Computed values

Formula & Case & Theory & Remark & Result \\
\hline
freestanding HfO$_2$ membrane with (100) faces and 6 cation layers, derived from the polar oIII polymorph (Pca2_1) & polar axis c, 1×2 cell, bare, doped with 2 Gd for Hf and 1 O vacancy per 51 Å² cell, dopants in the outermost cation layer & LDA on r2SCAN+rVV10 geometries & not checked against measurements; the doped film is only metastable & ΔE$_{sol}$ (host + bixbyite Gd$_2$O$_3$ → doped host + monoclinic HfO$_2$) -0.151 eV per Gd; dopant-induced shift in the vacuum-level step ΔE$_{vac}$ (dopant side minus far side) -0.96 eV \\
freestanding ZrO$_2$ membrane with (100) faces and 6 cation layers, derived from the polar oIII polymorph (Pca2_1) & polar axis c, 1×2 cell, bare, doped with 2 Gd for Zr and 1 O vacancy per 51 Å² cell, dopants in the second cation layer & LDA on r2SCAN+rVV10 geometries & not checked against measurements; the doped film is only metastable & ΔE$_{sol}$ (host + bixbyite Gd$_2$O$_3$ → doped host + monoclinic ZrO$_2$) 0.296 eV per Gd; dopant-induced shift in the vacuum-level step ΔE$_{vac}$ (dopant side minus far side) -0.36 eV \\
vacuum-separated Hf$_{0.5}$Zr$_{0.5}$O$_2$ ($\bar{1}$11) slab containing 6 cation layers and constructed from the monoclinic structure (space group P21/c) & Hf and Zr in alternate planes, bare, doped with 2 Gd for Hf and 1 O vacancy per 44 Å² cell, dopants in the outermost cation layer & LDA on r2SCAN+rVV10 geometries & not checked against measurements & ΔE$_{sol}$ (host + bixbyite Gd$_2$O$_3$ → doped host + monoclinic HfO$_2$) -0.472 eV per Gd; dopant-induced shift in the vacuum-level step ΔE$_{vac}$ (dopant side minus far side) -1.11 eV \\